formula & symmetry & functional & intensity reflection coefficient at 450 nm [%] & intensity reflection coefficient at 550 nm [%] & intensity reflection coefficient at 633 nm [%] & intensity reflection coefficient at 650 nm [%] \\
\hline
Pt$_8$LaBaB$_2$ & P6/mmm & DFT (r2SCAN) & 51 & 55 & 58 & 58 \\
NbTi$_2$P & Cmcm & DFT (r2SCAN) & 51 & 53 & 53 & 54 \\
Ga$_2$Cu$_5$Ni & Pbam & DFT (r2SCAN) & 59 & 62 & 61 & 63 \\
Nb$_5$Ta$_6$Ti & Immm & DFT (r2SCAN) & 48 & 44 & 53 & 57 \\
SrY3Mg4 & P4/mmm & DFT (r2SCAN) & 51 & 52 & 55 & 55 \\
Rh$_3$TiLa$_2$As$_4$ & P$\bar{4}$m2 & DFT (r2SCAN) & 41 & 45 & 50 & 51 \\
HfRhAl & P-62m & DFT (r2SCAN) & 55 & 52 & 52 & 52 \\
Cu$_5$Y & F$\bar{4}$3m & DFT (r2SCAN) & 54 & 61 & 58 & 58 \\